Simulation summary

[r²SCAN ΔSCF on HSE06 geometries] Si₃N₄ with an overlayer of SiO₂, N atom (bonded to 3 Si at 1.70 to 1.71 Å; 3.3 Å from the defect's centre; 5.6 Å into the amorphous Si3N4 from the interface) at a Si dangling bond (backed by three N) (charge -1; 6.9 Å into the amorphous Si3N4 from the interface) in a stack (remark: atoms' shifts narrowly missed their lab check; one small model of the interface): ΔBE(N 1s) vs. the interior mean of defect-free amorphous Si₃N₄ = -0.76 eV
[PBEsol ΔSCF on r²SCAN+rVV10 geometries] silanol-terminated SiO₂ (α-cristobalite, (101) face) with 4.9 single ≡Si–OH sites per nm², N atom (in C6H18N3O3Sn; bonded to 2 C and Sn; accepting an H bond from O; one of 3 alike) of the adsorbed product of the step O-Sn(NMe2)3* + O3 → O-Sn(NMe2)2(NMeCH2-OOOH)* (earlier: Sn(NMe2)4 binds at O-H and loses NMe2 as HNMe2), at a coverage of 0.61/nm² (remark: not checked against measurements; the product may have lower forms): N 1s core-level shift relative to N bonded to 2 C and Sn in gas-phase Sn(NMe2)4 = 1.15 eV
[r²SCAN ΔSCF on r²SCAN+rVV10 geometries] hydroxyl-covered monoclinic HfO₂(1̄11) with OH densities of 2.3 nm⁻² (terminal) and 2.3 nm⁻² (bridging), N atom (in C6H17HfN2; bonded to 2 C and Hf, and to Hf of the surface) of the adsorbed product of the step O-Hf(NEtMe)3* → O-HfH(NEtMe)2* + MeN=CHMe (earlier: Hf(NEtMe)4 binds at O-H and loses NEtMe as HNEtMe), at a coverage of 0.76/nm² (remark: not checked against measurements; the product may have lower forms): N 1s core-level shift relative to N bonded to 2 C and one Hf in gas-phase Hf(NEtMe)4 = 0.21 eV, nitrogen 1s chemical shift (initial-state part only) vs. N bonded to 2 C and Hf in gas-phase tetrakis(ethylmethylamino)hafnium = 1.19 eV, contribution of final-state effects to the N 1s XPS shift relative to nitrogen bonded to 2 C and Hf in gaseous tetrakis(ethylmethylamido)hafnium = -0.98 eV
[RPBE ΔSCF on r²SCAN+rVV10 geometries] pristine Ir(111), N atom (in C6H14NSi; bonded to 2 C and Si) of reacted SiH3(NiPr2) (split into C6H14NSi (on Ir) and 3 × H (on Ir)), at a coverage of 0.98/nm² (remark: not checked against measurements; other products may be lower): N 1s XPS chemical shift vs. N bonded to 2 C and Si in the free SiH₃(NiPr₂) molecule, corrected by adding the work function of the surface without the adsorbate = -0.24 eV
[r²SCAN ΔSCF on r²SCAN+rVV10 geometries] (0001) surface of β-Si₃N₄ with NH₂ and NH coverages of 6.0 and 6.0 nm⁻², N atom (in C6H23HfN6Ti; bonded to 2 H, Hf and Ti) of the adsorbed product of the step Hf-N-H* + Ti(NMe2)4 → Hf-N-Ti(NMe2)3* + HNMe2 (earlier: HfCl4 binds at N-H and loses Cl as HCl, then NH3 replaces the grafted group's Cl with NH2, releasing HCl (three times)), at a coverage of 0.67/nm² (remark: not checked against measurements; the product may have lower forms): ΔBE(N 1s) vs. gas-phase NH₃ (reference N bonded to 3 H) = -4.46 eV, initial-state term of ΔE_B(N 1s) relative to N attached to 3 H in NH₃ gas = -1.61 eV, final-state term of ΔBE(N 1s) vs. gas-phase NH₃ (reference N bonded to 3 H) = -2.85 eV
[r²SCAN ΔSCF on r²SCAN+rVV10 geometries] bare C54-TiSi2(001), N atom (in C2H6N; bonded to 2 C, and to Ti of the surface; one of 2 alike) of reacted Sn(NMe2)4 (split into C2H6NSn (on Si and Ti), 2 × C2H6N (on Ti) and C2H6N (on Si)), coverage 0.64 per nm² (remark: not checked against measurements; the thin slab distorts; the surface is metastable, as it has a lower form; other products may be lower): work-function-corrected N 1s binding energy shift (adsorbate-free surface Φ added) from N bonded to 2 C and Sn in tetrakis(dimethylamido)tin(IV) vapour = -1.76 eV, initial-state component of the N 1s chemical shift with respect to nitrogen bonded to 2 C and one Sn in gaseous tetrakis(dimethylamino)tin, after adding the work function of the surface before adsorption = 0.65 eV, final-state (screening) part of the N 1s shift (relative to N bonded to 2 C and Sn in gaseous Sn(NMe2)4, after adding the adsorbate-free surface's work function) = -2.41 eV
[r²SCAN ΔSCF on r²SCAN+rVV10 geometries] O(2×2)/Ru(0001) surface with hcp-site O at 1/4 ML coverage, N atom (bonded to 2 C and Hf; one of 2 alike) of intact adsorbed HfCp(NMe2)3, at a coverage of 0.99/nm² (remark: not checked against measurements; the hole is probably overscreened in this small cell): N 1s binding energy shift with respect to N bound to 2 C and one Hf in gaseous CpHf(NMe2)3 after addition of the adsorbate-free surface's work function = 0.21 eV, final-state (screening) part of the N 1s shift (relative to N bonded to 2 C and Hf in gaseous HfCp(NMe2)3, after adding the adsorbate-free surface's work function) = -1.50 eV
[HSE06 ΔSCF on r²SCAN geometries] c-Si, N-Sb pair (Nᵢ–Sb_Si), charge +2, atom: N with 3 Si at 1.70 to 1.79 Å, part of the defect (remark: such values missed their lab check; one k-point can split like atoms by about 0.3 eV): N 1s core-level shift with respect to N_Si in the -1 charge state = 1.01 eV
[PBEsol ΔSCF on r²SCAN+rVV10 geometries] bare Rh(111), N atom (bonded to H and 2 Si) of intact adsorbed SiMe3(NHSiMe3), coverage 1.01 per nm² (remark: not checked against measurements; at best metastable, as a reacted form is lower): core-level N 1s binding-energy shift (relative to N bonded to H and 2 Si in gaseous SiMe3(NHSiMe3), after adding the adsorbate-free surface's work function) = -0.71 eV
[r²SCAN ΔSCF] 2H-AlN, H-B pair (Hᵢ–B_Al), charge -1, atom: N with 1 B at 1.63 Å and 3 Al at 1.90 to 1.92 Å, 1.6 Å from the defect (remark: such values missed their lab check): N 1s core-level shift relative to the perfect crystal = -0.28 eV, initial-state term of ΔE_B(N 1s) (defective minus perfect crystal) = -0.20 eV, screening contribution to the N 1s binding-energy shift with respect to the pristine crystal = -0.08 eV
[r²SCAN ΔSCF] wurtzite GaN in #186, substitutional Ge on the N site, charge -1, atom: N with 4 Ga at 1.91 to 1.97 Å, 3.3 Å from the defect (remark: such values missed their lab check): N 1s core-level shift relative to the perfect crystal = -0.58 eV, initial-state term of ΔE_B(N 1s) (defective minus perfect crystal) = -0.53 eV, screening contribution to the N 1s binding-energy shift with respect to the pristine crystal = -0.05 eV
[r²SCAN ΔSCF on r²SCAN+rVV10 geometries] clean TiN(100) surface, N atom (bonded to H, C and N; donating an H bond to N) of intact adsorbed 1,2,4-triazole, at a coverage of 0.86/nm² (remark: not checked against measurements): core-level N 1s binding-energy shift (relative to N bonded to H, C and N in gaseous triazole, after adding the adsorbate-free surface's work function) = -3.10 eV, initial-state part of the N 1s shift (relative to N bonded to H, C and N in gaseous triazole, after adding the adsorbate-free surface's work function) = 0.26 eV, final-state (screening) part of the N 1s shift (relative to N bonded to H, C and N in gaseous triazole, after adding the adsorbate-free surface's work function) = -3.36 eV
[RPBE ΔSCF on r²SCAN+rVV10 geometries] bare NiSi(010), in the setting Pnma, whose b is the shortest axis, N atom (bonded to C and N, and to Si of the surface) of intact adsorbed benzotriazole, coverage 0.89 per nm² (remark: not checked against measurements; the thin slab distorts; the surface is metastable, as it has a lower form): core-level N 1s binding-energy shift (relative to N bonded to N and C in gaseous benzotriazole, after adding the adsorbate-free surface's work function) = -1.37 eV
[RPBE ΔSCF on r²SCAN+rVV10 geometries] Mo(110)-(2×1)-O (θ = 1/2, 3-fold hollow sites), N atom (in C6H18HfN3; bonded to 2 C and Hf, and to Mo of the surface) of reacted Hf(NMe2)4 (split into C6H18HfN3 (on Mo and O) and C2H6N (on Mo)), at a coverage of 0.89/nm² (remark: not checked against measurements; other products may be lower): work-function-corrected N 1s BE shift (adsorbate-free surface Φ added) relative to N bonded to 2 C and Hf in gas-phase TDMAHf = 0.28 eV
[HSE06 ΔSCF] Si₃N₄/Si(111) stack, N atom (bonded to 3 Si at 1.80 to 1.88 Å; 1.0 Å into the amorphous Si3N4 from the interface) in a stack (remark: atoms' shifts narrowly missed their lab check; one small model of the interface): ΔE_B(N 1s) referenced to the average line position inside the a-Si₃N₄ layer = 0.03 eV
[PBEsol ΔSCF on r²SCAN geometries] α-Al2O3 in R-3c, interstitial N, charge -1, atom: N with 1 O at 1.50 Å and 3 Al at 1.84 to 1.90 Å, part of the defect (remark: such values missed their lab check): N 1s core-level shift with respect to N_O in the -1 charge state = 1.95 eV